Calculations on B$_{2}$Mg$_{5}$ (space group P$\bar{6}$m2) with DFT-r2SCAN yield a magnetic moment per atom of 0.00 μB/atom.
With DFT-r2SCAN, we obtain for CuMoNi$_{2}$ (space group C2/m) a magnetic moment per atom of 0.00 μB/atom.
With DFT-r2SCAN, we obtain for Cu$_{4}$O$_{3}$Sr (space group Pmmm) a magnetic moment per atom of 0.00 μB/atom.
With r²SCAN+rVV10, we obtain for N$_{2}$SnSr (space group R$\bar{3}$m) a magnetic moment per atom of 0.00 μB/atom.
Calculations on Cu$_{4}$V$_{3}$ (space group I4/mmm) with DFT-r2SCAN yield a magnetic moment per atom of 0.00 μB/atom.
With DFT-PBEsol, we obtain for gallium tantalate (space group I4$_{1}$/a) a magnetic moment per atom of 0.00 μB/atom.
With DFT-r2SCAN, we obtain for Nb$_{5}$Si$_{2}$ (space group P4/mbm) a magnetic moment per atom of 0.00 μB/atom.
With DFT-r2SCAN, we obtain for BClF$_{10}$ (space group P4/n) a magnetic moment per atom of 0.00 μB/atom.
Calculations on SrSb2 (space group P21/m) with r²SCAN+rVV10 yield a magnetic moment per atom of 0.00 μB/atom.
Calculations on GeMnO$_{6}$Ti$_{2}$ (space group P1) with r²SCAN+U yield a magnetic moment per atom of 0.00 μB/atom.
Calculations on Li11MgFe12Se12S12 (space group P1) with r²SCAN+rVV10 yield a magnetic moment per atom of 0.02 μB/atom.
With DFT-r2SCAN, we obtain for Co$_{4}$GaMn$_{2}$ (space group Amm2) a magnetic moment per atom of 1.73 μB/atom.
Calculations on BaMnNi3ZnGaGeAs (space group P4/nmm) with DFT-r2SCAN yield a magnetic moment per atom of 0.00 μB/atom.
Calculations on GePtY$_{2}$ (space group Amm2) with DFT-r2SCAN yield a magnetic moment per atom of 0.00 μB/atom.
Calculations on Co$_{3}$Cs$_{2}$FeTe$_{4}$ (space group P1) with DFT-r2SCAN yield a magnetic moment per atom of 0.00 μB/atom.
Calculations on AlF$_{6}$FeO$_{6}$W$_{2}$ (space group R3) with r²SCAN+U+rVV10 yield a magnetic moment per atom of 0.00 μB/atom.